Simulation summary

monoclinic Zr3Hf5S4 (Cm) was studied in r2SCAN, where its ΔH_f equals -1.19 eV per atom. rhombohedral Sn4Se7S (R3m) was studied in r2SCAN+rVV10, where its ΔH_f equals -0.45 eV per atom. Within PBEsol, monoclinic SnLiH (P21/m) is found to have a ΔH_f of -0.17 eV per atom. Within SCAN+rVV10, Mg3CdZn4Te8 (P3m1) (remark: doubtful: it includes the strain energy of another functional's geometry) is found to have a ΔH_f of -0.62 eV per atom. Within SOGGA, tetragonal Pd2InAu2Sb (P-4m2) is found to have a ΔH_f of -0.13 eV per atom. orthorhombic In4NSb2As (Pmm2) was studied in PET-OMAD-S (machine-learned potential), where its ΔH_f equals 0.06 eV per atom. trigonal Al2Ga3TlN6 (P3m1) was studied in r2SCAN+rVV10 (remark: doubtful: it includes the strain energy of another functional's geometry), where its ΔH_f equals -0.73 eV per atom. Within SevenNet-l3i5 (machine-learned potential), tetragonal Ga3NiLa (I-4m2) is found to have a ΔH_f of -0.56 eV per atom. Within HSE06, hexagonal RhScGe (P-62m) (remark: doubtful: it includes the strain energy of another functional's geometry) is found to have a ΔH_f of -1.18 eV per atom. rhombohedral NbScLaNaO6 (R3) was studied in MACE-MPA-0 (machine-learned potential), where its ΔH_f equals -3.12 eV per atom. Within PET-OMAD-S (machine-learned potential), Rb2Na2MgZn3P4 (Fmm2) is found to have a ΔH_f of -0.44 eV per atom. In3BiTe4 (I4/mmm) was studied in PBEsol, where its ΔH_f equals -0.24 eV per atom.